Computed values

When Mn4Se3Te in Pmm2 (-2.4% uniaxial strain along [100]) is calculated with DFT-LDA, the total magnetic moment per atom is 0.0 Bohr magnetons per atom. We ran PBE+D3(BJ) on TaPtS4 in #10 and found that its mean density of states in a window of roughly ±0.2 eV centred on EF is 0.572 states/eV per atom.